Calculated properties

compound, symmetry, system, functional, energy relative to the C2/m ordering with 50% unlike pairs [meV atom⁻¹]
Mg2O3Zn, C2/m, "C2/m-ordered, unlike-pair fraction 44%", MACE-MPA-0 (machine-learned potential), 3.042